Calculated properties

## Gd₂Er₃Si₃C (space group P6₃/mcm, hexagonal)
PBE+U results
a-axis lattice constant: 8.456 Å
cell parameter along the c axis: 6.417 Å

## MnGe3S2Te2 (space group R-3m)
revTPSS results
highest spin moment of any atom: 4.310 μB

## Ti₂SiBiTe₂ (space group P4̄m2, tetragonal)
r2SCAN+D3(BJ) results
formation enthalpy: -0.39 eV per atom

## aluminum tantalum niobium oxide Al₂TaNbO₈ (space group P1̄, triclinic)
r2SCAN results
theoretical density: 6.282 g/cm³
mean distance to the closest neighbouring atom: 1.891 Å
a-axis lattice constant: 4.532 Å
unit-cell edge length b: 5.453 Å
cell parameter along the c axis: 9.755 Å
mean distance d_avg of the 8 nearest atoms from the Al site: 2.178 Å

## Ag-Cu-Pt-Sn compound AgCu₄PtSn₂ (space group Pmm2, orthorhombic)
r2SCAN results
formation enthalpy: -0.05 eV per atom

## HfV2N (space group Cmmm)
PBEsol results
wavenumber of the lowest-lying optical phonon at the Brillouin zone centre (negative if imaginary): 160.7 cm⁻¹

## Mg-Sc-Ni compound Mg₄Sc₅Ni (space group P4/mmm, tetragonal)
LDA results
C33: 62.97 GPa
C44: 50.98 GPa
Hill-averaged Poisson ratio: 0.304
polycrystalline longitudinal sound velocity: 5.583 km s⁻¹
v_t (polycrystal): 2.963 km s⁻¹
θ_D from elastic constants: 360.8 K

## calcium vanadium oxide CaV₄O₁₀ (space group Pmm2, orthorhombic), ferromagnetic (100) sheets with alternating magnetization
HSE06 results
highest spin moment of any atom: 0.988 μB

## Nb₂Y₂SiO₉ (space group C2/m, monoclinic)
r2SCAN results
remark: doubtful: it includes the strain energy of another functional's geometry
formation enthalpy: -3.24 eV per atom

## Pt-Ag-Sn compound PtAgSn₆ (space group R3̄, rhombohedral)
PET-OMat-S (machine-learned potential) results
formation enthalpy: -0.11 eV per atom

## C₁₀H₁₈Br₂N₄O₂Sn (space group P1̄, triclinic)
HSE06+BSE results
E_b (lowest direct exciton): 1.101 eV
energy of the lowest optically active exciton: 3.781 eV
index of refraction at 589 nm (excitons included): 1.829

## manganese silicide Mn₃Si₄ (space group I4/mmm, tetragonal), in the ferromagnetic phase
LDA results
remark: doubtful: it includes the strain energy of another functional's geometry
formation enthalpy: -0.49 eV per atom

## Fe-Co-Ni compound Fe₃Co₃Ni (space group I4mm, tetragonal), (110) biaxial strain, ε = -2.4%
r2SCAN results
ε_⊥ (normal to the (110) plane): 4.053 %

## Pb4CdSe5 (space group I4/mmm)
revTPSS results
onset of the high-absorption region (α ≥ 10/μm): 1.520 eV
reflectance at 589 nm: 53.72 %
optical constant n at 589 nm: 5.753
imaginary refractive index (589 nm): 2.029
optical constant n at 193 nm: 1.182
imaginary refractive index (193 nm): 1.591

## CdRbCl₂Br (space group P4/mmm, tetragonal), ε_[001] = -1%, uniaxial
r2SCAN+D3(BJ) results
direction-averaged hole mass m_h (harmonic mean): 0.523 m₀
strain energy E_s: 0.665 meV per atom
uniaxial tensile stress (negative in compression): -0.583 GPa

## nickel lead germanide Ni₅PbGe (space group P4/mmm, tetragonal)
MACE-MPA-0 (machine-learned potential) results
atomic volume: 13.8 Å³ per atom

## barium niobium oxide BaNb₂O₆ (space group Pmma, orthorhombic), (001) biaxial strain, ε = +2.4%
r2SCAN results
remark: doubtful
direction-averaged hole mass m_h (harmonic mean): 2.851 m₀

## Mg-Ir-Rh-Al compound MgIrRhAl (space group F4̄3m, cubic), under biaxial strain of +3% in the (001) plane, other dimensions fixed
WC results
electronic density of states near the Fermi level (within about 0.2 eV): 0.290 states/eV per atom
mean Fermi velocity ⟨v_F⟩: 8.685 10⁵ m/s

## zirconium iron antimonide Zr₆FeSb₂ (space group P6̄2m, hexagonal)
r2SCAN results
bulk modulus: 121 GPa

## potassium niobium oxide KNbO₃ (space group Amm2, orthorhombic), at 2.5 GPa
HSE06 results
first-shell Nb bond distance (max.): 2.160 Å
volumetric strain: -2.049 %

## Ta3VCo2 (space group Fmm2), +1.5% uniaxial strain along [001]
r2SCAN results
electronic density of states near the Fermi level (within about 0.2 eV): 0.891 states/eV per atom
strain energy E_s: 1.783 meV per atom
uniaxial tensile stress (negative in compression): 2.565 GPa

## Zr₂GeC MAX phase
r2SCAN results
a-axis lattice constant: 3.342 Å
cell parameter along the c axis: 13.69 Å
theoretical density: 6.696 g/cm³
mean distance to the closest neighbouring atom: 2.456 Å

## ruthenium nickel germanide Ru₅Ni₂Ge₄ (space group P3m1, trigonal)
PET-OMat-S (machine-learned potential) results
atomic volume: 14.2 Å³ per atom

## orthorhombic NiBiO₃
PBEsol results
formation enthalpy: -1.07 eV per atom